r2SCAN with HSE06 band edges + a hydrogenic model with r2SCAN's band mass gives S on P's site in Ga3AlP4 (P-43m) (an ordered alloy, in the growth that favours it most, with chemical potentials relative to the elements of -1.78 eV for S and -1.05 eV for P) (remark: not checked against measurements) a formation energy at the VBM for charge state 0 of 1.62 eV.